[MACE-MPA-0 (machine-learned potential)] B6N5P (Cm): formation energy per atom = -0.72 eV atom⁻¹